Simulation summary

Crystal; Symmetry; Theory; Remark; K0 [GPa]
orthorhombic In2SeS; Pmn21; r2SCAN+D3(BJ)-ATM; -; 30
Al4AsP3; Pm; PBE; -; 70
orthorhombic CoNiGeSi; Pmm2; SevenNet-0 (machine-learned potential); doubtful: it relaxed to a cell whose proportions differ from the given one's by over 8%; 189
hexagonal La2Ni8AlGa; P-6m2; PBEsol; -; 141
cubic strontium tin oxide; Pm-3m; rigid-ion Morse (force field); -; 155
Mg3AlCd3; Cm; PET-OMat-S (machine-learned potential); -; 41
triclinic CaCd3C4O12; P-1; MACE-MPA-0 (machine-learned potential); -; 79
monoclinic Ir2PdZnB2; Cc; PET-MAD-S 1.6 (machine-learned potential); -; 216
monoclinic ScCu2AlO4; C2/m; MACE-MPA-0+D3(BJ) (machine-learned potential); -; 155
orthorhombic WIrO4; Cmmm; PBE; -; 263
orthorhombic SiC3; Imm2; PBEsol; -; 287
Ti3VSi4; Pmmm; PBEsol; -; 150
monoclinic B6P5N; Cm; PBEsol; -; 187
monoclinic In2Al3Ga3As8; C2; PET-OMat-S (machine-learned potential); -; 59
orthorhombic HfTiNb2Ge8; C222; PET-OMat-S (machine-learned potential); -; 126
cubic Cs2CaHgF6; Fm-3m; WC; -; 55